Simulation summary

When a boron interstitial in Pt<sub>3</sub>Au<sub>2</sub> [Cmcm] is calculated with r²SCAN, the E<sub>bind</sub> (single B interstitial) is 1.64 eV, the volume change on inserting one B atom is 5.6 Å^3 and the Δμ<sub>tot</sub> of the cell upon incorporation of a single B atom is 0.00 μB. We ran r2SCAN+rVV10 on TlDy2InSe4 [R-3m] and found that its calculated density is 7.09 g cm⁻³ and its signed distance to the hull of all other phases (positive above) is 19 meV/atom. When YPaO4 [C2/m] is calculated with HSEsol, the ΔH<sub>f</sub> is -3.98 eV per atom. We ran HSE on Mg<sub>2</sub>Zn<sub>3</sub>TeS<sub>4</sub> [R3m] and found that its calculated smallest direct gap is 1.47 eV and its calculated band-gap energy (incl. SOC) is 1.15 eV. When AgIn<sub>2</sub>AlSb<sub>2</sub>Te<sub>2</sub> [P-4m2] is calculated with r2SCAN+rVV10, the bulk modulus is 48 GPa. We ran r2SCAN+rVV10 on Ti<sub>5</sub>Ru<sub>8</sub>Sn<sub>3</sub> (1 1 0) [Pm-3m] (remark: may be polar) and found that its surface energy is 2.69 J m-2. When wollastonite (CaSiO3) [P-1] is calculated with derived from the study of a defect (r2SCAN, against HSE06's band edges), and from the study of self-trapping (r2SCAN, with the carrier's self-interaction removed), the energy cost of replacing a hole with a proton is -1.12 eV. We ran r2SCAN+rVV10, against HSE06's band edges on Na on Ca's site in CaInS2Cl [P3m1] (remark: relaxed again to a c axis 7% shorter than its try's) and found that its dopant acceptor ionisation energy from the valence-band edge is 1.10 eV and its ionisation energy of the defect's deepest level with respect to the closer band edge is 1.10 eV.